1. AgSr2 in Pnnm, under 4 GPa pressure: OFR2 density of states within about 0.2 eV of the Fermi level 0.743 states/eV per atom
2. tetrarooseveltite (bismuth(III) arsenate): DFT-LDA computed smallest direct gap 2.796 eV
3. AlPt2 in I4/mmm: r²SCAN resistivity at 300 K 4.9 μΩ cm
4. Pb6STe5 in P-3m1: GGA-PBEsol volume 32.0 Å³ per atom